Within r2SCAN, Al-site Mo at the [1$\bar{1}$0] symmetric tilt Σ3 (112) grain boundary in CsCl-type RhAl (replacing the most tightly squeezed aluminum atom, one solute atom for every 0.87 nm²) (remark: not checked against measurements) is found to have a segregation energy from a substitutional site in bulk RhAl (negative if bound) of -0.28 eV.